Simulation summary

r²SCAN gives the (100) face of ZrSc<sub>3</sub>O in #8 (remark: on the O side of (100), next to Sc) a r2SCAN E<sub>act</sub> for NH<sub>3</sub>_ads dissociation of 0.37 eV, a DFT-r2SCAN energy of side-by-side NH<sub>3</sub> dissociation products of -2.96 eV and a r²SCAN transition state energy for dissociative chemisorption of NH<sub>3</sub> of -0.679 eV. r²SCAN gives the (101) face of CoTiSi in #62 (remark: on (101), N next to Ti, H to Co and Ti) a r2SCAN E<sub>act</sub> for NH<sub>3</sub>_ads dissociation of 0.59 eV and a r²SCAN transition state energy for dissociative chemisorption of NH<sub>3</sub> of -0.69 eV. r²SCAN gives the (112) face of Ga<sub>2</sub>Ag<sub>6</sub>Ca in #123 (remark: on (112), N next to Ca, H to Ca and Ga) a r2SCAN E<sub>act</sub> for NH<sub>3</sub>_ads dissociation of 1.57 eV, a NH<sub>3</sub> dissociation barrier starting from the gas-phase molecule at the r2SCAN level of 0.65 eV and a r²SCAN transition state energy for dissociative chemisorption of NH<sub>3</sub> of 0.65 eV. r²SCAN gives the (0001) surface of NaZr3N4 in R-3m (remark: on (0001), N next to Na, H to N and Na) a r2SCAN E<sub>act</sub> for NH<sub>3</sub>_ads dissociation of 0.38 eV and a r²SCAN transition state energy for dissociative chemisorption of NH<sub>3</sub> of -0.405 eV. r²SCAN predicts that the (011) face of Cu<sub>4</sub>HfY<sub>2</sub>Ge<sub>4</sub> in #71 (remark: on (011), N next to Y, H to Ge and Y) has a r2SCAN E<sub>act</sub> for NH<sub>3</sub>_ads dissociation of 1.08 eV, a DFT-r2SCAN energy of side-by-side NH<sub>3</sub> dissociation products of -0.86 eV and a r²SCAN transition state energy for dissociative chemisorption of NH<sub>3</sub> of -0.013 eV. r²SCAN predicts that the (102) face of SnGa<sub>2</sub>MgAs<sub>4</sub> in #121 (remark: on (102), N next to Ga, H to As) has a r2SCAN E<sub>act</sub> for NH<sub>3</sub>_ads dissociation of 1.08 eV, a r²SCAN transition state energy for dissociative chemisorption of NH<sub>3</sub> of -0.175 eV and a DFT-r2SCAN energy of side-by-side NH<sub>3</sub> dissociation products of -0.28 eV. r²SCAN predicts that the (10-1) face of Dy<sub>5</sub>SiS<sub>5</sub> in #8 (remark: on the second side of (10−1), N next to Dy, H to Dy and Si) has a r2SCAN E<sub>act</sub> for NH<sub>3</sub>_ads dissociation of 0.94 eV, a r²SCAN transition state energy for dissociative chemisorption of NH<sub>3</sub> of -0.126 eV and a DFT-r2SCAN energy of side-by-side NH<sub>3</sub> dissociation products of -0.75 eV. r²SCAN predicts that the (001) face of Sc<sub>5</sub>GeS<sub>4</sub> in #87 (remark: on (001), N next to Sc, H to Ge and Sc) has a r2SCAN E<sub>act</sub> for NH<sub>3</sub>_ads dissociation of 1.24 eV, a NH<sub>3</sub> dissociation barrier starting from the gas-phase molecule at the r2SCAN level of 0.31 eV, a DFT-r2SCAN energy of side-by-side NH<sub>3</sub> dissociation products of -0.09 eV and a r²SCAN transition state energy for dissociative chemisorption of NH<sub>3</sub> of 0.311 eV. r²SCAN gives the (110) face of SnNb in #198 (remark: on (110), next to Nb) a r2SCAN E<sub>act</sub> for NH<sub>3</sub>_ads dissociation of 0.59 eV and a r²SCAN transition state energy for dissociative chemisorption of NH<sub>3</sub> of -0.45 eV. r²SCAN gives the (010) face of Sc<sub>3</sub>Se in #63 (remark: on the second side of (010), next to Sc) a r2SCAN E<sub>act</sub> for NH<sub>3</sub>_ads dissociation of 0.65 eV, a DFT-r2SCAN energy of side-by-side NH<sub>3</sub> dissociation products of -2.55 eV and a r²SCAN transition state energy for dissociative chemisorption of NH<sub>3</sub> of -0.53 eV. r²SCAN predicts that the (20-21) face of Sn<sub>6</sub>MgBa<sub>2</sub> in #164 (remark: on (20−21), N next to Ba, H to Ba and Sn) has a r2SCAN E<sub>act</sub> for NH<sub>3</sub>_ads dissociation of 1.53 eV, a NH<sub>3</sub> dissociation barrier starting from the gas-phase molecule at the r2SCAN level of 0.84 eV, a DFT-r2SCAN energy of side-by-side NH<sub>3</sub> dissociation products of 0.18 eV and a r²SCAN transition state energy for dissociative chemisorption of NH<sub>3</sub> of 0.838 eV. r²SCAN gives the (010) surface of La5Bi4Se in Immm (remark: on (010), nearest to Bi and La) a r2SCAN E<sub>act</sub> for NH<sub>3</sub>_ads dissociation of 1.55 eV, a NH<sub>3</sub> dissociation barrier starting from the gas-phase molecule at the r2SCAN level of 0.63 eV and a r²SCAN transition state energy for dissociative chemisorption of NH<sub>3</sub> of 0.632 eV. r²SCAN predicts that the (0001) trigonal EuZn2Sb2 surface in P-3m1, #164 (remark: on (0001), next to Zn) has a r2SCAN E<sub>act</sub> for NH<sub>3</sub>_ads dissociation of 3.39 eV, a NH<sub>3</sub> dissociation barrier starting from the gas-phase molecule at the r2SCAN level of 2.63 eV and a r²SCAN transition state energy for dissociative chemisorption of NH<sub>3</sub> of 2.632 eV. r²SCAN gives the (10-10) surface of Sc2InSe in P63/mmc (remark: on (10−10), next to Sc) a r2SCAN E<sub>act</sub> for NH<sub>3</sub>_ads dissociation of 0.98 eV and a r²SCAN transition state energy for dissociative chemisorption of NH<sub>3</sub> of -0.076 eV. r²SCAN gives the (10-17) face of Sc<sub>4</sub>SeS<sub>2</sub> in #166 (remark: on (10−17), next to Sc) a r2SCAN E<sub>act</sub> for NH<sub>3</sub>_ads dissociation of 0.64 eV, a DFT-r2SCAN energy of side-by-side NH<sub>3</sub> dissociation products of -2.84 eV and a r²SCAN transition state energy for dissociative chemisorption of NH<sub>3</sub> of -0.352 eV. r²SCAN gives the (10-10) face of Bi<sub>2</sub>CoSc<sub>6</sub> in #189 (remark: on (10−10), next to Sc) a r2SCAN E<sub>act</sub> for NH<sub>3</sub>_ads dissociation of 0.58 eV, a DFT-r2SCAN energy of side-by-side NH<sub>3</sub> dissociation products of -2.97 eV and a r²SCAN transition state energy for dissociative chemisorption of NH<sub>3</sub> of -0.401 eV.